{"formula": "alpha-quartz silica", "case": "Ir incorporated on the Si sublattice", "xc": "r²SCAN", "Bader charge of the Ir atom in charge state +2 [e]": 2.15, "Bader charge of the Ir atom in charge state +1 [e]": 1.96, "Bader charge of the Ir atom in charge state 0 [e]": 1.71, "Bader charge of the Ir atom in charge state -1 [e]": 1.39, "Bader charge of the Ir atom in charge state -2 [e]": 0.95, "Bader charge of the Ir atom in charge state -4 [e]": 0.09}
{"formula": "an O vacancy near the interface of amorphous Al2O3 on amorphous InGaZn4O7", "case": "2.1 Å into the amorphous Al2O3 from interface 2, at a site bonded to 3 Al", "xc": "HSE06", "remark": "one site in one model; a metastable level; not converged with the cell's size; this method missed its lab check", "vertical defect level above the valence band edge of amorphous InGaZn₄O₇, charge state +1 to 0 [eV]": 3.17, "relaxation energy after the vertical transition from charge +1 to 0 [eV]": 1.02, "vertical defect level above the valence band edge of amorphous InGaZn₄O₇, charge state 0 to +1 [eV]": 0.77, "relaxation energy after the vertical transition from charge 0 to +1 [eV]": 1.38, "mass-weighted distortion ΔQ (+1/0) [amu^½ Å]": 3.4}
{"formula": "wurtzite GaN in which Mg replaces 4.17% of the cations and O replaces 4.17% of the anions", "case": "no applied stress, one quasirandom Ga₄₆Mg₂N₄₆O₂ supercell, single-domain homogeneous reversal by way of the h-BN-type structure", "xc": "r²SCAN", "c-axis spontaneous polarization, half the polarization change on switching [μC/cm²]": 130.3}
{"formula": "bare tungsten(110)", "case": "reaction Hf(MeCp)2Me(OMe) → Hf(MeCp)2(OMe)* + Me* (Hf(MeCp)2Me(OMe) = methoxo(methyl)bis(methylcyclopentadienyl)hafnium) at a full inhibitor layer of butylphosphonic acid (bound by BuPO3H2 → PC4H10O3* + ½ H2; 5.4 per nm²), less one molecule per cell,, 1.48 nm² periodic slab model", "xc": "r²SCAN+rVV10", "remark": "not checked against measurements; from a constrained structure, not a true saddle; the inhibitors move aside, over an unknown barrier; the reference layer relaxed to a lower form", "transition-state level, with the zero of energy at the separated reactants [eV]": 5.75, "surface reaction barrier starting from the adsorbed state [eV]": 6.40, "ΔETS, inhibited minus uninhibited surface, each at its best site [eV]": 8.84}
{"formula": "amorphous indium zinc oxide with an atomic In:Zn ratio of 1:3", "case": "Zn atom (bonded to 4 O; 2.62 Å from the defect) at interstitial H (charge +1; as a hydroxyl; nearest metals Zn at 2.5 Å, Zn at 2.5 Å, Zn at 2.5 Å, Zn at 2.6 Å and Zn at 2.7 Å)", "xc": "LAK on r²SCAN geometries", "remark": "such values missed their lab check; a learned potential made the glass; the sign means little, as η is near 1", "zinc-67 quadrupolar coupling C_Q [MHz]": 18.5}
{"formula": "4H-silicon carbide", "sg": "P6₃mc", "case": "pair made of B incorporated on the Si sublattice and a native C interstitial, 4H polytype, charge 0, Cs symmetry, local vibrational mode: the highest of 5, shared by the defect's B and C", "xc": "r²SCAN", "harmonic frequency ω [cm-1]": 1390, "harmonic frequency with ¹³C substituted for ¹²C at the defect C atom [cm-1]": 1362, "mode wavenumber in the harmonic approximation (defect B as B-10 rather than B-11) [cm-1]": 1422}
{"formula": "TiO₂:Al,F (rutile, 1 Al_Ti + 1 F_O in 8 f.u.)", "case": "lowest-energy arrangement considered, (101) film with in-plane lattice parameters fixed to those of IrO₂, SG P1, axes as in ideal rutile", "xc": "r²SCAN+rVV10", "remark": "not checked against measurements; for one orientation of the dopants; undoped rutile TiO2 comes out much too soft; includes local shifts around the defects", "average Ti polar off-centering along a [Å]": 0.010, "avg. Ti polar shift ∥ b [Å]": 0.012, "average polar shift of Ti in the c direction [Å]": 0.052, "P_ionic from formal oxidation states [μC/cm²]": 9.0}
{"formula": "one Nb atom on suspended single-layer 1H-WSe₂ with two vertically aligned Se vacancies, one per face", "case": "adsorption site, 79-atom periodic sheet", "xc": "r²SCAN+rVV10", "HOMO energy relative to the vacuum level on the atom's side [eV]": -4.45, "energy of the lowest unoccupied state referenced to the atom-side vacuum level [eV]": -4.01}
{"formula": "amorphous indium gallium oxide with an atomic In:Ga ratio of 2:1", "case": "O atom (bonded to 3 In and 1 Ga at 1.88 to 2.35 Å) (the lower in coupling of 2 such), defect-free, melt-quenched sample 2", "xc": "r²SCAN", "remark": "such values missed their lab check; a learned potential made the glass", "¹⁷O quadrupole coupling constant (C_Q) [MHz]": -1.64, "electric-field-gradient (EFG) asymmetry η": 0.28}
{"formula": "AlH₂I adsorbed on the Al/Sc termination of Al₃Sc(111)", "xc": "optB88-vdW//rev-vdW-DF2", "remark": "the same calculation in rev-vdW-DF2 missed its lab check on binding energies; some starts fell apart, so it may be short-lived", "ΔG_ads (harmonic approximation, 200 °C, 10 Pa) [eV]": -0.61, "ΔG_ads (harmonic approximation, 300 °C, 10 Pa) [eV]": -0.35, "ΔG_ads (harmonic approximation, 400 °C, 10 Pa) [eV]": -0.10}
{"formula": "TaC", "sg": "Fm-3m", "case": "Zn on C's site, rich limits set by the pure elements or spontaneous vacancies, ignoring other compounds", "xc": "r²SCAN", "remark": "not checked against measurements", "Zn impurity formation energy in the Ta-rich limit, referenced to bulk Zn [eV]": 3.71, "Zn impurity formation energy in the C-rich limit, referenced to bulk Zn [eV]": 4.34}
{"formula": "breaking of the silicon-silicon bond in Si(OH)₃-SiH₃ (a molecular model of silicon) by liquid water", "case": "+6 explicit H2O, pure H2O, associative, not the lowest path found", "xc": "ωB97M-V/C-PCM//B3LYP-D4", "remark": "this method missed its lab check", "Gibbs free energy barrier at 25 °C (largest rise from the reactants or any preceding minimum) [kJ/mol]": 96.2}
{"formula": "atomic H on the ferromagnetic Ni(111) surface", "case": "2.1 H atoms/nm², most stable site", "xc": "BEEF-vdW on rescaled rev-vdW-DF2 geometries", "remark": "the same calculation in rev-vdW-DF2 missed its lab check on pure metals", "chemisorption energy of hydrogen (reference: 0.5 H₂ gas, exothermic negative) [eV]": -0.33}
{"formula": "TiF(OH)₂ + F⁺ + 2e⁻ channel in the electron ionization of gas-phase TiF₂(OH)₂", "xc": "r²SCAN-D4//ωB97X-D3(BJ)", "remark": "not checked against measurements", "thermodynamic energy threshold E_thr at 0 K [eV]": 23.56}
{"formula": "bixbyite indium oxide", "sg": "Ia-3", "case": "C incorporated on the O sublattice, q = +4, C relaxed off-site to a vacancy–interstitial-like geometry, no electron–phonon scattering, defect density 1e20 cm⁻³", "xc": "HSE06 (partly with r²SCAN force constants) + T-matrix and Boltzmann transport", "remark": "the same calculation in r2SCAN missed its lab check on dopants that give free carriers; the defect's scattering is probably a little low; the change in the bonds probably reaches beyond the atoms calculated; rough, as an atom is too loosely held to be harmonic", "mean phonon scattering rate at 0.5 THz due solely to defect-induced IFC changes [ns⁻¹]": 0.28, "mean phonon scattering rate at 1 THz due solely to defect-induced IFC changes [ns⁻¹]": 4.7, "mean phonon scattering rate at 1.5 THz due solely to defect-induced IFC changes [ns⁻¹]": 24, "mean phonon scattering rate at 2 THz due solely to defect-induced IFC changes [ns⁻¹]": 88, "mean phonon scattering rate at 3 THz due solely to defect-induced IFC changes [ns⁻¹]": 180, "mean phonon scattering rate at 4 THz due solely to defect-induced IFC changes [ns⁻¹]": 160}
{"formula": "the reaction CH3CH* → CH3* + CH* on Mo/N-terminated β-Mo2N(001)", "xc": "harmonic transition-state theory on optB88-vdW//rev-vdW-DF2", "remark": "the same calculation in rev-vdW-DF2 missed its lab check on barriers", "log10(kf/s⁻¹) at 200 °C": 6.7, "log10(kf/s⁻¹) at 300 °C": 7.8, "log10(kf/s⁻¹) at 400 °C": 8.7, "log10 of the reverse rate coefficient in s⁻¹ per surface site at 300 °C, for unit coverages of the reacting species": 1.9}
{"formula": "monoclinic HZO (HfZrO₄)", "sg": "P2₁", "case": "Ti incorporated on the Zr sublattice, chemically ordered alloy", "xc": "HSE06", "remark": "this method missed its lab check on levels", "E_ZPL (hole capture, initial charge -1) [eV]": 3.67, "dFC (hole capture, initial charge state -1) [eV]": 1.10, "average vibrational quantum for hole capture by a center of charge -1 [meV]": 70, "lower bound on the Huang–Rhys factor S for hole capture in charge state -1": 15.7, "classical activation energy for non-radiative capture of a hole by the defect with charge -1 [eV]": 1.49, "PL peak position for radiative hole capture by the -1 charge state [eV]": 2.57}
{"formula": "gaseous SnH2Ph", "case": "name: dihydrido(phenyl)tin", "xc": "ωB97X-D3(BJ)", "net Hirshfeld charge on the Sn atom [e]": 0.29, "partial charge (Hirshfeld) per terminal H on the central Sn [e]": -0.09, "Hirshfeld charge on the phenyl ligand [e]": -0.10, "Hirshfeld Nα − Nβ for the Sn atom": 0.77, "spin population (Hirshfeld) of each terminal hydrogen attached to the central tin": 0.06, "Hirshfeld spin population on the phenyl ligand": 0.11}
{"formula": "H⁻ formation from gaseous SnH₂Br by electron-induced ion-pair dissociation, leaving SnHBr⁺", "xc": "ωB97M-V//ωB97X-D3(BJ)", "remark": "not checked against measurements", "thermodynamic energy threshold E_thr at 0 K [eV]": 9.78}
{"formula": "surface reaction SiCl₂F₂* → SiClF₂* + Cl* on the Si-terminated MnP-type RhSi(011) surface (axes b < a < c)", "xc": "rev-vdW-DF2", "remark": "not checked against measurements", "ΔEr (each adsorbed species calculated separately) [eV]": -1.33}
{"formula": "gaseous Hf(NMe2)", "xc": "ωB97M-V//PBE0-D3(BJ)", "ground-state spin multiplicity": 2}
{"formula": "Te segregated at the Σ9 (221)[1-10] symmetric tilt grain boundary in fcc Cu", "case": "Γ = 1/0.77 atoms/nm²", "xc": "r²SCAN", "remark": "not checked against measurements", "free surface segregation energy E_seg (bulk Cu substitutional reference, as-cleaved solute site, exothermic negative) [eV]": -3.14}
{"formula": "bare GaN(10-10)", "case": "C atom (in C3H9Si; bonded to 3 H and Si; C-Si 1.91 Å) of the adsorbed product of the step SiMe3(NMe2) → SiMe3* + NMe2*, coverage 1.01 per nm²", "xc": "r²SCAN+rVV10", "remark": "the product may have lower forms", "r(C-H) [Å]": 1.10, "height above the topmost non-hydrogen atom of the adsorbate-free surface [Å]": 2.1}
{"formula": "amorphous indium gallium oxide with an atomic In:Ga ratio of 3:1", "case": "Ga atom (neighbours O at 1.83, 1.84 and 1.84 Å; nearest metal Ga at 2.92 Å; 1.72 Å from the defect) with the most spin in its sphere at an O vacancy (charge +1; the missing O was bonded to 1 In and 2 Ga; nearest metals Ga at 1.7 Å, Ga at 2.2 Å, In at 2.2 Å, In at 3.2 Å and Ga at 3.2 Å)", "xc": "HSE06 on r²SCAN geometries", "remark": "a learned potential made the glass; this form is never the stable one in HSE06", "s-like net spin within the atom's PAW radius [electrons]": 0.087, "spin-up minus spin-down p occupancy of the atom's PAW sphere [electrons]": 0.108, "d-projected spin population within the atomic PAW sphere [electrons]": 0.011}